First-principles data

When a Si vacancy near the interface of SiO2 on relaxed Si0.75Ge0.25(001) (3.8 Å into the Si0.75Ge0.25 from interface 1, at a site bonded to 1 Ge + 3 Si) is calculated with r2SCAN (remark: one site in one model; one charge is only metastable; includes a wider rearrangement of the stack; the carrier is trapped on other atoms nearby; its rebonding leaves an atom further out short of a bond; the defect moves or rebonds away from this site; the same calculation in HSE06 missed its lab check), the transition level above valence band of Si0.75Ge0.25 (0/-2) is 0.86 eV.